Computed values

At the r2SCAN+rVV10 level, a film of NbN(10-10) [P-6m2] on TaC(100) [Fm-3m] shows an interface separation energy of 1.15 J/m², a shortest interatomic distance across the interface of 2.18 angstrom and an interfacial contact potential of 1.79 eV.
According to r2SCAN+rVV10, a film of NdCd(110) [Pm-3m] on InGaSb2(100) [P-4m2] [zincblende (110)] (remark: this method failed a lab check: work of separation) has an interface separation energy of 1.51 J/m².
At the r2SCAN+rVV10 level, a film of VNi3(112) [I4/mmm] on TbPO4(110) [I41/amd] (remark: this method failed a lab check: work of separation) shows an interface separation energy of 1.10 J/m².
According to r2SCAN+rVV10, TiAl(101) on a zircon-type ZrSiO4(100) substrate (remark: this method failed its lab check) has a work of interfacial separation per unit area of 1.25 J/m², a metal–substrate work of adhesion Wa (not exceeding 2σ_metal) of 1.25 J/m² and an equilibrium contact angle of 113 °.
At the r2SCAN+rVV10 level, I4/mcm TlInTe2(110) on P4/nmm Ba2OTe(001) shows an interface separation energy of 0.28 J/m², a shortest interatomic distance across the interface of 3.41 angstrom and an interface dipole of 0.36 eV.
According to r2SCAN+rVV10, a film of Ta4N5(001) [I4/m] on Ba2Nb5O9(001) [P4/mmm] has an interface separation energy of 2.70 J/m², a shortest interatomic distance across the interface of 2.12 angstrom and an interfacial contact potential of -0.30 eV.
According to r2SCAN+rVV10, Pnma SrRuO3(010) on Fm-3m Fe3Al(100) has an interface separation energy of 4.62 J/m², a shortest interatomic distance across the interface of 1.84 angstrom and an interfacial contact potential of 0.90 eV.
At the r2SCAN+rVV10 level, a film of SrBi2Ta2O9(110) [Cmc21] on Li2O(111) [Fm-3m] shows an interface separation energy of 0.77 J/m², a shortest interatomic distance across the interface of 1.76 angstrom and an interface dipole of 1.27 eV.
At the r2SCAN+rVV10 level, P-4m2 InGaP2(112) [zincblende (110)] on Cmc21 Bi2GeO5(110) shows an interface separation energy of 1.29 J/m², a shortest interatomic distance across the interface of 1.92 angstrom and an interface dipole of 1.74 eV.
According to r2SCAN+rVV10, P-3m1 Sc2C(01-11) on F-43m TbNiSb(110) (remark: this method failed a lab check: work of separation) has an interface separation energy of 1.95 J/m².
At the r2SCAN+rVV10 level, a film of PbS(100) [Fm-3m] on BaTiO3(100) [Amm2] shows an interface separation energy of 1.41 J/m², a shortest interatomic distance across the interface of 2.57 angstrom and an interface dipole of -0.54 eV.
At the r2SCAN+rVV10 level, Ag(111) on a rock salt-type KCl(110) substrate (remark: this method failed a lab check: a work of adhesion's change between two substrates) shows a work of interfacial separation per unit area of 0.39 J/m², a metal–substrate work of adhesion Wa (not exceeding 2σ_metal) of 0.39 J/m² and an equilibrium contact angle of 133 °.
According to r2SCAN+rVV10, I41md NbAs(101) on Pbcm CaNb2O4(010) (remark: this method failed a lab check: work of separation) has an interface separation energy of 1.51 J/m².
At the r2SCAN+rVV10 level, Cd(0001) on MoO2(010) (tugarinovite structure) (remark: this method failed its lab check) shows a work of interfacial separation per unit area of 0.67 J/m² and a metal–substrate work of adhesion Wa (not exceeding 2σ_metal) of 0.67 J/m².
According to r2SCAN+rVV10, I-43d Y2C3(100) on Pnma CaZrO3(010) (remark: this method failed a lab check: work of separation) has an interface separation energy of 1.90 J/m².
At the r2SCAN+rVV10 level, a film of TiAl(101) [P4/mmm] on AlF3(10-11) [R-3c] (remark: this method failed a lab check: work of separation) shows an interface separation energy of 1.23 J/m².
At the r2SCAN+rVV10 level, a film of ZnWO4(110) [P2/c] on As2Se3(010) [P21/c] shows an interface separation energy of 0.19 J/m², a shortest interatomic distance across the interface of 2.93 angstrom and an interface dipole of 0.14 eV.
At the r2SCAN+rVV10 level, a film of Ta(110) [Im-3m] on LuVO4(110) [I41/amd] (remark: this method failed a lab check: work of separation) shows an interface separation energy of 2.23 J/m².
At the r2SCAN+rVV10 level, Ga(010) on a Mo-terminated rhombohedral MoB2-type MoB2(0001) substrate shows a work of interfacial separation per unit area of 3.54 J/m², a metal–substrate work of adhesion Wa (not exceeding 2σ_metal) of 2.64 J/m², an equilibrium contact angle of 0 ° and a film–substrate separation of 2.08 angstrom.
At the r2SCAN+rVV10 level, Mo(110) on Ti-ended Ti2SC(0001) (211 MAX structure) shows a work of interfacial separation per unit area of 4.62 J/m², a metal–substrate work of adhesion Wa (not exceeding 2σ_metal) of 4.62 J/m², an equilibrium contact angle of 68 ° and a film–substrate separation of 2.39 angstrom.
According to r2SCAN+rVV10, a film of TiO2(110) [P42/mnm] on MoSe2(0001) [P63/mmc] has an interface separation energy of 0.32 J/m², a shortest interatomic distance across the interface of 3.10 angstrom and an interface dipole of 0.26 eV.
At the r2SCAN+rVV10 level, a film of BN(110) [F-43m] on SrS(100) [Fm-3m] shows an interface separation energy of 0.34 J/m², a shortest interatomic distance across the interface of 3.11 angstrom and an interface dipole of 0.26 eV.
According to r2SCAN+rVV10, a film of ZnS(110) [F-43m] on ZnTe(110) [F-43m] has an interface separation energy of 0.17 J/m², a shortest interatomic distance across the interface of 3.53 angstrom and an interface dipole of 0.03 eV.
According to r2SCAN+rVV10, Cr(110) on a cubic perovskite-type SrMoO3(110) substrate has a work of interfacial separation per unit area of 2.91 J/m², a metal–substrate work of adhesion Wa (not exceeding 2σ_metal) of 2.91 J/m², an equilibrium contact angle of 94 ° and a film–substrate separation of 1.27 angstrom.
At the r2SCAN+rVV10 level, Co(0001) on a scheelite-type LiYF4(112) substrate (remark: this method failed a lab check: a work of adhesion's change between two substrates) shows a work of interfacial separation per unit area of 0.54 J/m², a metal–substrate work of adhesion Wa (not exceeding 2σ_metal) of 0.54 J/m² and an equilibrium contact angle of 142 °.
At the r2SCAN+rVV10 level, a film of HoAs(100) [Fm-3m] on ScF3(100) [Pm-3m] (remark: this method failed a lab check: work of separation) shows an interface separation energy of 0.55 J/m².
At the r2SCAN+rVV10 level, a film of Sn(100) [I41/amd] on ZnO(0001)A [P63mc] (remark: this method failed a lab check: work of separation) shows an interface separation energy of 1.51 J/m².
At the r2SCAN+rVV10 level, a film of HgF2(111) [Fm-3m] on BaCO3(100) [Pnma] shows an interface separation energy of 0.80 J/m², a shortest interatomic distance across the interface of 2.11 angstrom and an interface dipole of 0.32 eV.
At the r2SCAN+rVV10 level, Pna21 CdP2(100) on F-43m ZnTe(110) shows an interface separation energy of 0.33 J/m², a shortest interatomic distance across the interface of 2.43 angstrom and an interface dipole of -0.16 eV.
At the r2SCAN+rVV10 level, a film of XeF4(10-2) [P21/c] on SrMoO4(001) [I41/a] shows an interface separation energy of 0.47 J/m², a shortest interatomic distance across the interface of 2.00 angstrom and an interface dipole of 0.86 eV.
According to r2SCAN+rVV10, a film of ZrB2(11-20) [P6/mmm] on Ag2BaGeS4(100) [I-42m] (remark: this method failed a lab check: work of separation) has an interface separation energy of 2.00 J/m².
At the r2SCAN+rVV10 level, a film of SrNb4O6(001) [P4/mmm] on InPS4(100) [I-4] (remark: this method failed a lab check: work of separation) shows an interface separation energy of 1.24 J/m².